Computed values

Q: What does r²SCAN+rVV10 give for the ligand transfer F* + HCl → Cl* + HF, which hands Cl to a top In atom (originally bonded to 3 O and 3 F) on fluorinated bixbyite In2O3(111), with 3.4 F per nm² (1.78 nm² cell)?
A: The change in zero-point energy from the adsorbed state to the transition state is -0.01 eV, the difference in zero-point vibrational energy between the transition state and the separated reactants is 0.04 eV, the ZPE correction to E_ads before reaction is 0.04 eV and the zero-point contribution to the reaction energy with reactants and products both at infinite separation is 0.05 eV.